Computed values

PBEsol gives tetragonal Sr2ZrNbO6 [I4/m] a lowest Γ-point phonon frequency excluding acoustic modes (imaginary reported as negative) of -52.38 cm⁻¹.
MACE-MPA-0 (machine-learned potential) gives Mg3Hg3S4Te2 [P3m1] a lowest Γ-point phonon frequency excluding acoustic modes (imaginary reported as negative) of 17.01 cm⁻¹.
MACE-MPA-0 (machine-learned potential) predicts that an atomically thin sheet of aluminum monoselenide (biaxially strained in plane by +1%) has a lowest Γ-point phonon frequency excluding acoustic modes (imaginary reported as negative) of 59.82 cm⁻¹.
PET-OMAD-S (machine-learned potential) predicts that cubic MgCdGe [F-43m] has a lowest Γ-point phonon frequency excluding acoustic modes (imaginary reported as negative) of 134.0 cm⁻¹.
PET-MAD-S 1.6+D3(BJ) (machine-learned potential) predicts that rhombohedral MgCdHg2Se4 [R3m] has a lowest Γ-point phonon frequency excluding acoustic modes (imaginary reported as negative) of 18.74 cm⁻¹.
PBEsol predicts that tetragonal CuIn3P2Te2 [P-4m2] has a lowest Γ-point phonon frequency excluding acoustic modes (imaginary reported as negative) of 42.28 cm⁻¹.
MACE-MPA-0 (machine-learned potential) predicts that In7Sn2 [P-31m] has a lowest Γ-point phonon frequency excluding acoustic modes (imaginary reported as negative) of 18.44 cm⁻¹.
PET-OMat-S (machine-learned potential) predicts that trigonal CoNi4Ru2Ge4 [P3m1] has a lowest Γ-point phonon frequency excluding acoustic modes (imaginary reported as negative) of 47.48 cm⁻¹.
HSE06+D3(BJ) predicts that triclinic C23H11F5O2S2 [P-1] (under an applied pressure of 1 GPa) has a lowest Γ-point phonon frequency excluding acoustic modes (imaginary reported as negative) of 37.16 cm⁻¹.
SevenNet-0 (machine-learned potential) predicts that Zn4GeSTe4 [I4mm] (remark: doubtful: it relaxed to a cell whose proportions differ from the given one's by over 8%) has a lowest Γ-point phonon frequency excluding acoustic modes (imaginary reported as negative) of -133.9 cm⁻¹.
PBEsol gives tetragonal RbNaBa2P2 [P-4m2] a lowest Γ-point phonon frequency excluding acoustic modes (imaginary reported as negative) of 51.45 cm⁻¹.
SevenNet-l3i5 (machine-learned potential) predicts that hexagonal Ti2CrRuN4 [P-6m2] has a lowest Γ-point phonon frequency excluding acoustic modes (imaginary reported as negative) of 48.07 cm⁻¹.
SevenNet-l3i5 (machine-learned potential) gives Ti2TaNbNi2Si10 [I4/mmm] a lowest Γ-point phonon frequency excluding acoustic modes (imaginary reported as negative) of -78.35 cm⁻¹.
MACE-MPA-0 (machine-learned potential) gives Zr2AlO5 [Cmcm] a lowest Γ-point phonon frequency excluding acoustic modes (imaginary reported as negative) of 29.09 cm⁻¹.
PET-OMat-S (machine-learned potential) predicts that ZnTiN2 [P3m1] has a lowest Γ-point phonon frequency excluding acoustic modes (imaginary reported as negative) of -86.99 cm⁻¹.
PET-MAD-S 1.6 (machine-learned potential) predicts that trigonal HfMoSi3C5 [P3m1] has a lowest Γ-point phonon frequency excluding acoustic modes (imaginary reported as negative) of 67.94 cm⁻¹.
SevenNet-l3i5 (machine-learned potential) predicts that Ni2Cu7 [P-31m] has a lowest Γ-point phonon frequency excluding acoustic modes (imaginary reported as negative) of 91.80 cm⁻¹.
r2SCAN gives γ-TiAl [P4/mmm] (+2.25% uniaxial strain along [110]) a lowest Γ-point phonon frequency excluding acoustic modes (imaginary reported as negative) of 269.1 cm⁻¹.
MACE-MPA-0 (machine-learned potential) gives orthorhombic IrFeZn6 [Pmm2] (remark: not the ground state) a lowest Γ-point phonon frequency excluding acoustic modes (imaginary reported as negative) of 63.23 cm⁻¹.
PET-OMat-S (machine-learned potential) gives rhombohedral Nb5Ga2C3 [R-3m] a lowest Γ-point phonon frequency excluding acoustic modes (imaginary reported as negative) of 68.27 cm⁻¹.
SevenNet-l3i5 (machine-learned potential) predicts that orthorhombic Ti3Pt3Ge2Si [Imm2] has a lowest Γ-point phonon frequency excluding acoustic modes (imaginary reported as negative) of 76.18 cm⁻¹.
PET-OMat-S+D3(BJ) (machine-learned potential) predicts that Cr2S3Se [P3m1] has a lowest Γ-point phonon frequency excluding acoustic modes (imaginary reported as negative) of 38.11 cm⁻¹.
MACE-MPA-0 (machine-learned potential) predicts that tetragonal LuNiP2 [P4/nmm] has a lowest Γ-point phonon frequency excluding acoustic modes (imaginary reported as negative) of -283.8 cm⁻¹.
SevenNet-l3i5 (machine-learned potential) predicts that trigonal Cd5CuO6 [P31m] has a lowest Γ-point phonon frequency excluding acoustic modes (imaginary reported as negative) of 55.21 cm⁻¹.